Computed values

rev-vdW-DF2 gives 4H-metallic silver a lowest zone-centre optic mode frequency (negative when imaginary) of 51.21 cm⁻¹.
PET-OMat-S (machine-learned potential) predicts that HfZr3O8 (space group Pmm2) (+2% biaxial strain in the (010) plane) has a lowest zone-centre optic mode frequency (negative when imaginary) of -63.11 cm⁻¹.